An In atom (bonded to 3 N, and to 2 O of the surface) of intact adsorbed In(NMe2)3 on bare amorphous InGaZnO4 (coverage 0.86 per nm²) was studied in r²SCAN ΔSCF on r²SCAN+rVV10 geometries (remark: its lab check passed, but had no case like this; one small patch, and a learned potential made the glass), where its In 3d5/2 binding energy shift relative to the substrate peak equals 0.32 eV, its initial-state component of the In 3d5/2 binding energy shift with respect to the substrate line equals 0.47 eV and its In 3d5/2 core-level shift from the substrate line (final-state part only) equals -0.15 eV.